Calculated properties

We ran rev-vdW-DF2 on SiH4 adsorbed on the Si-terminated (011) surface of MnP-type RhSi (axes b < a < c) with 15.2 Si per nm² adsorbed beforehand (1.58 nm² cell) (remark: this method missed its lab check on clean surfaces; it binds differently on the clean surface) and found that its change in E_ads with respect to the pristine surface (positive = less strongly bound) is 0.13 eV.
We ran rev-vdW-DF2 on SiH2I adsorbed on Ni/Si-terminated NiSi(111) precovered with 1.3 iPr-amd per nm² (1.54 nm² cell, iPr-amd: N,N'-diisopropylacetamidinate) (remark: this method missed its lab check on clean surfaces; the clean surface's cell may differ in width) and found that its change in E_ads with respect to the pristine surface (positive = less strongly bound) is 0.21 eV.
We ran rev-vdW-DF2 on Ru(EtCp) adsorbed on Ru(10-15) precovered with 11.8 O per nm² (1.35 nm² cell) (remark: this method missed its lab check on clean surfaces; an adsorbate's ring lies on the surface, and has nearly left its metal; the search may have missed a lower arrangement of the layer; it binds differently on the clean surface) and found that its change in E_ads with respect to the pristine surface (positive = less strongly bound) is 1.59 eV.
When C2H5-precovered (3.7 nm⁻²), Al-terminated RuAl(100) with adsorbed RuCl2(CO)3 (1.07 nm² cell) is calculated with r²SCAN+rVV10//rev-vdW-DF2 (remark: the same calculation in rev-vdW-DF2 missed its lab check on clean surfaces; the layer rearranges into a higher form than its reference, and a lower one may exist; an adsorbed state may be short-lived; it may split as it lands; it binds differently on the clean surface), the change in E_ads with respect to the pristine surface (positive = less strongly bound) is 0.87 eV.
We ran optB88-vdW//rev-vdW-DF2 on OH adsorbed on Rh(111) precovered with 1.3 acac per nm² (1.57 nm² cell, acac: acetylacetonate) (remark: the same calculation in rev-vdW-DF2 missed its lab check on clean surfaces; the clean surface's cell may differ in width) and found that its change in E_ads with respect to the pristine surface (positive = less strongly bound) is -0.14 eV.
We ran rev-vdW-DF2 on CH3-precovered (8.6 nm⁻²), Al-terminated Al3Ta(110) with adsorbed Al(CH3)2Cl (1.4 nm² cell) (remark: this method missed its lab check on clean surfaces; the layer has a lower arrangement that the search missed; it binds differently on the clean surface) and found that its change in E_ads with respect to the pristine surface (positive = less strongly bound) is 0.96 eV.
When NbBr5 adsorbed on Si-terminated NbSi2(10-12) precovered with 9.8 H per nm² (1.53 nm² cell) is calculated with optB88-vdW//rev-vdW-DF2 (remark: the same calculation in rev-vdW-DF2 missed its lab check on clean surfaces; the surface itself rearranges; the layer rearranges into a higher form than its reference, and a lower one may exist; it may split as it lands; an adsorbed state may be short-lived), the change in E_ads with respect to the pristine surface (positive = less strongly bound) is 1.36 eV.
We ran r²SCAN+rVV10//rev-vdW-DF2 on CH3* on (CH3)3CN-precovered Mo(321), 3.0 (CH3)3CN nm⁻² (1.67 nm² cell) (remark: the same calculation in rev-vdW-DF2 missed its lab check on clean surfaces; the layer has a lower arrangement that the search missed; the search may have missed a lower arrangement of the layer; the clean surface was searched harder than the layer; the clean surface's cell may differ in width) and found that its change in E_ads with respect to the pristine surface (positive = less strongly bound) is 0.12 eV.
We ran optB88-vdW//rev-vdW-DF2 on SiH3Cl adsorbed on Si-terminated tetragonal WSi2(112) precovered with 12.9 O per nm² (1.24 nm² cell) (remark: the same calculation in rev-vdW-DF2 missed its lab check on clean surfaces; the surface itself rearranges; it may split as it lands; may include a further rebuilding of the surface; it binds differently on the clean surface) and found that its change in E_ads with respect to the pristine surface (positive = less strongly bound) is -0.20 eV.
When Ti(N(CH3)2)3Cp adsorbed on Si-terminated C54-TiSi2(111) precovered with 8.8 Cl per nm² (1.82 nm² cell) is calculated with optB88-vdW//rev-vdW-DF2 (remark: the same calculation in rev-vdW-DF2 missed its lab check on clean surfaces; may include a further rebuilding of the surface; it binds differently on the clean surface), the change in E_ads with respect to the pristine surface (positive = less strongly bound) is 0.35 eV.
When SiH2I2 adsorbed on Si-terminated CoSi2(111) precovered with 2.7 Me-amd per nm² (1.49 nm² cell, Me-amd: N,N'-dimethylacetamidinate) is calculated with optB88-vdW//rev-vdW-DF2 (remark: the same calculation in rev-vdW-DF2 missed its lab check on clean surfaces; the layer has a lower arrangement that the search missed; the clean surface's cell may differ in width), the change in E_ads with respect to the pristine surface (positive = less strongly bound) is -0.25 eV.
We ran r²SCAN+rVV10//rev-vdW-DF2 on OH on the methylcyclopentadienyl-modified Ir(211) slab (initial MeCp surface density 1.6 per nm²) (1.82 nm² cell) (remark: the same calculation in rev-vdW-DF2 missed its lab check on clean surfaces; the clean surface's cell may differ in width) and found that its change in E_ads with respect to the pristine surface (positive = less strongly bound) is 0.07 eV.
We ran optB88-vdW//rev-vdW-DF2 on CH3CHCH2 on Al/Rh-terminated RhAl(110) with 5.9 preadsorbed Al(CH3) per nm² (1.01 nm² cell) (remark: the same calculation in rev-vdW-DF2 missed its lab check on clean surfaces; it binds differently on the clean surface) and found that its change in E_ads with respect to the pristine surface (positive = less strongly bound) is 0.70 eV.
We ran rev-vdW-DF2 on Co(iPr-amd)2 adsorbed on Co/Si-terminated CoSi(100) precovered with 3.8 I per nm² (1.56 nm² cell, iPr-amd: N,N'-diisopropylacetamidinate) (remark: this method missed its lab check on clean surfaces; close to its periodic image, so may depend on the cell's size; the search may have missed a lower arrangement of the layer; the clean surface was searched harder than the layer; it binds differently on the clean surface) and found that its change in E_ads with respect to the pristine surface (positive = less strongly bound) is 2.32 eV.
We ran RPBE//rev-vdW-DF2 on MoBr4 adsorbed on Cl-precovered (7.4 nm⁻²) Si-terminated Mo3Si(110) (1.35 nm² cell) (remark: the same calculation in rev-vdW-DF2 missed its lab check on clean surfaces; the layer rearranges into a higher form than its reference, and a lower one may exist; it may split as it lands; it binds differently on the clean surface) and found that its change in E_ads with respect to the pristine surface (positive = less strongly bound) is 2.37 eV.
We ran rev-vdW-DF2 on atomic H adsorbed on Si-terminated tetragonal MoSi2(112) precovered with 7.3 H per nm² (1.65 nm² cell) (remark: this method missed its lab check on clean surfaces; the clean surface's cell may differ in width) and found that its change in E_ads with respect to the pristine surface (positive = less strongly bound) is 0.23 eV.
When AlI3 on Al/Co-terminated CoAl(110) with 6.6 preadsorbed CO per nm² (0.91 nm² cell) is calculated with RPBE//rev-vdW-DF2 (remark: the same calculation in rev-vdW-DF2 missed its lab check on clean surfaces; an adsorbate has partly split; it may split as it lands; a ligand has nearly left the adsorbed molecule; it binds differently on the clean surface), the change in E_ads with respect to the pristine surface (positive = less strongly bound) is 2.30 eV.
When Ni(CO)3/NiSi2(111) (Si-terminated, Si precoverage 15.6 nm⁻²) (1.15 nm² cell) is calculated with RPBE//rev-vdW-DF2 (remark: the same calculation in rev-vdW-DF2 missed its lab check on clean surfaces; it binds differently on the clean surface), the change in E_ads with respect to the pristine surface (positive = less strongly bound) is -0.01 eV.
When Si3H8 adsorbed on Si-terminated IrSi(011) (axes b < a < c) precovered with 2.5 CH2CHCH2 per nm² (1.57 nm² cell) is calculated with r²SCAN+rVV10//rev-vdW-DF2 (remark: the same calculation in rev-vdW-DF2 missed its lab check on clean surfaces; it may split as it lands; an adsorbed state may be short-lived; it binds differently on the clean surface), the change in E_ads with respect to the pristine surface (positive = less strongly bound) is 0.24 eV.
When Al(CH3CH(CH2)CH3)3 adsorbed on Al/Sc-terminated Al3Sc(111) precovered with 6.9 Cl per nm² (2.03 nm² cell) is calculated with r²SCAN+rVV10//rev-vdW-DF2 (remark: the same calculation in rev-vdW-DF2 missed its lab check on clean surfaces; it binds differently on the clean surface), the change in E_ads with respect to the pristine surface (positive = less strongly bound) is 0.71 eV.
When AlH(CH3) adsorbed on Cl-precovered (10.0 nm⁻²) Al-terminated Al3Ti(110) (1.4 nm² cell) is calculated with rev-vdW-DF2 (remark: this method missed its lab check on clean surfaces; the surface itself rearranges; the layer rearranges into a lower form than its reference; an adsorbed state may be short-lived; may include a further rebuilding of the surface; it binds differently on the clean surface), the change in E_ads with respect to the pristine surface (positive = less strongly bound) is 0.36 eV.
We ran r²SCAN+rVV10//rev-vdW-DF2 on SiH2I* on CH2CHCH2-precovered Ni-terminated δ-Ni2Si(100) (cell axes ordered b < a < c, 2.9 CH2CHCH2 per nm²) (1.05 nm² cell) (remark: the same calculation in rev-vdW-DF2 missed its lab check on clean surfaces; a pose with a barely broken bond is lower; an adsorbed state may be short-lived) and found that its change in E_ads with respect to the pristine surface (positive = less strongly bound) is 1.34 eV.